| Compound | Symmetry | System | Functional | Result |
|---|---|---|---|---|
| tetragonal TcPdAl2 | No. 123 | (221) slab | DFT (r2SCAN) | surface energy per unit area 2.33 J m⁻² |
| monoclinic LuTiTaO6 | No. 14 | - | DFT (r2SCAN) | formation enthalpy -3.45 eV/atom |
| trigonal ScGeSe | No. 164 | - | r2SCAN+rVV10 | ρ_calc 4.68 g/cm3; formation energy with respect to competing phases 238 meV/atom; energy of cohesion 4.74 eV/atom; N(E_F) 0.19 per eV per atom |
| tetragonal SrCu2O2 | No. 141 | - | DFT (r2SCAN) | V/N 14.6 Å^3/atom |